DFT results

When Si on Hf's site next to Sn on Hf's site in monoclinic HfO2 in P21/c (charge +1, spin 1/2, about C1 symmetry, nucleus: Hf with 7 O at 2.04 to 2.21 Å, 2.18 Å from the atom with the most spin) is calculated with HSE (remark: the isotropic part lacks core polarization), the smallest-magnitude principal value of the ¹⁷⁷Hf hyperfine tensor is -17.7 MHz, the intermediate-magnitude principal value of the ¹⁷⁷Hf hyperfine tensor is -18.2 MHz and the principal component of A(¹⁷⁷Hf) with the largest absolute value is -20.9 MHz.